crystal	symmetry	case	method	remark	result
monoclinic HfO₂	#14	indium-tantalum pair (In_Hf–Ta_Hf), charge -1, spin 1/2, about C1 symmetry, nucleus: O with 1 Hf at 2.01 Å, 1 Ta at 2.01 Å and 1 In at 2.24 Å, 2.01 Å from the atom with the most spin	HSE06	the sign means little, as η is near 1	oxygen-17 quadrupole coupling constant (QCC) 1.46 MHz; electric field gradient asymmetry parameter 0.98
hydroxylated rutile SnO2(110), with 4.7 terminal OH and 4.7 bridging OH per nm²	-	reaction O-H* + In(acac)3 → O-In(acac)2* + Hacac (first ligand exchange), 1.29 nm² cell	RPBE//r2SCAN+rVV10	r2SCAN+rVV10 missed its lab check on barriers; crowded by its periodic images; sensitive to the slab's thickness; the saddle may be that of another motion	activation barrier from the adsorbed state 0.23 eV; ΔE_TS with reactants at infinite separation as reference 1.48 eV; reverse activation energy from an intermediate 0.29 eV
Hf₀.₅Zr₀.₅O₂:(Y,Cl) in the polar Pca2₁ phase, 6.25% cation-site Y and 3.12% anion-site Cl	-	σ = 0, single SQS configuration, Hf₁₅Zr₁₅Y₂O₆₂Cl₂	r2SCAN+rVV10	not checked against measurements	unit-cell edge length a 5.297 angstrom; b-axis lattice constant 5.092 angstrom; c lattice parameter 5.103 angstrom
amorphous SiO₂ with 4.1 OH/nm²	-	band of the symmetric Si-C stretch of CH3 bonded to Si (one mode per cell) at the reacting site before the step O-H* + O-SiMe2(NMe2)* → (O)2SiMe2* + HNMe2 (earlier: SiMe2(NMe2)2 binds at O-H and loses NMe2 as HNMe2), cell area 1.5 nm²	r2SCAN+rVV10	one small patch, and a learned potential made the glass	bond length averaged over the stretching bonds 1.852 angstrom; longitudinal interatomic force constant (Cartesian IFC) of the bond 15.7 eV/Å²
AsGa	#216	Ga vacancy at the As-type core of the pure-edge Lomer dislocation, Burgers vector 1/2⟨110⟩, line along ⟨110⟩, glide plane (001), core structure: 5/7 ring, one defect per 16.0 Å of line	HSE06 on r2SCAN geometries	not checked against measurements; the crystal between the cell's cores is strongly sheared	stable q (core site, E_F 47% of the way from VBM to CBM) -1 e; equilibrium charge state q in the bulk for E_F = E_VBM + 47% of E_g -2 e; ε(+3/+1) − E_VBM in the bulk 0.19 eV; ε(+1/-2) − E_VBM in the bulk 0.51 eV; ε(-2/-3) − E_VBM in the bulk 0.71 eV
an O vacancy with Mg in place of Hf beside it near the interface of amorphous HfO2 on amorphous SiO2	-	0.3 Å into the amorphous HfO2 from interface 1	HSE06	one site in one model; this method missed its lab check	(0/-2) charge transition level above the VBM of amorphous HfO₂ 4.43 eV
amorphous indium gallium zinc oxide with an atomic ratio of In:Ga:Zn = 2:3:1	-	Zn atom (bonded to 6 O; to 5 O without the defect; 2.23 Å from the defect) at an O vacancy (charge +2; the missing O was bonded to 1 In, 2 Ga and 1 Zn; nearest metals In at 2.0 Å, Ga at 2.0 Å, Zn at 2.2 Å, Ga at 2.4 Å and Ga at 3.4 Å)	r2SCAN	not checked against measurements; a learned potential made the glass; includes a lasting rearrangement of the glass; without the cell's charged background, about 0.2 eV higher per unit of positive charge; with the core hole its sign may differ	ΔE_B(Zn 1s, initial state) with respect to the pristine-film Zn average -0.22 eV; initial-state Zn 1s core-level binding energy shift relative to the same atom in the defect-free structure -0.38 eV
H/Ge(111) at a coverage of one H on every top-layer Ge atom	-	etch step (*Ge)SiH2(OH) + HCl(g) → *GeH + SiH2Cl(OH)(g) (HCl breaking the last Si-Ge back bond), 1.25 nm² surface cell	HSE06-D3(BJ)//r2SCAN+rVV10	r2SCAN+rVV10 missed its lab check on barriers	energy barrier from the adsorbed reactants to the transition state 1.40 eV; saddle-point energy relative to the separated-reactant asymptote 1.06 eV; ΔE‡_rev (adsorbed products → TS) 1.84 eV
OZn	#186	WZ structure, constant hydrostatic P = 4 GPa, (0001)[11̄00] shear loading, other σ_ij relaxed, stress and strain referenced to the unsheared crystal at P	r2SCAN	-	true stress in shear at 1.4% strain 0.50 GPa; true stress in shear at 3.5% strain 1.24 GPa; true stress in shear at 7% strain 2.42 GPa; true stress in shear at 10.5% strain 3.50 GPa; true stress in shear at 14% strain 4.48 GPa; true stress in shear at 17.5% strain 5.33 GPa
amorphous In-Zn-O with In:Zn = 5:1	-	In atom (bonded to 6 O at 2.10 to 2.49 Å), undefected host, quenched structure no. 3	r2SCAN	such values missed their lab check, which had only other elements; a learned potential made the glass	¹¹⁵In C_Q 322 MHz; quadrupolar asymmetry parameter η_Q 0.49
NbB2	P6/mmm	Sc migration by the vacancy mechanism, on Nb's site, paired with a vacancy of Nb	r2SCAN	-	QTAIM charge of Sc in the ground-state configuration 1.53 e; μ(Sc) in the lowest-energy state 0 μB; defect-induced volume change upon relaxation, lowest-energy state -3.6 Å3; minimum Sc-B distance in the ground state 2.44 angstrom; minimum Sc-Nb distance in the ground state 3.11 angstrom
MgO	#225	gallium-titanium pair (Ga_Mg–Ti_Mg), charge 0, spin 1/2, about C2v symmetry, nucleus: O with 5 Mg at 2.09 to 2.13 Å and 1 Ti at 2.34 Å, 2.34 Å from the atom with the most spin, mean of 2 alike	r2SCAN on HSE06 geometries	this charge is never the stable one; in a test radical the isotropic part was over 25% off the all-electron value	isotropic hyperfine parameter a for ¹⁷O -0.51 MHz; axial component of the ¹⁷O hyperfine tensor, (A∥ − A_iso)/2 -0.56 MHz